Simulation summary

Ce_Sr in cubic strontium titanate was studied in DFT (r2SCAN), where its nearest-neighbor Ce-O distance (charge state +2) equals 2.38 Å, its displacement of Ce from the lattice site in charge state +2 equals 0.17 Å, its nearest-neighbor Ce-O distance (charge state +1) equals 2.52 Å and its displacement of Ce from the lattice site in charge state +1 equals 0.02 Å.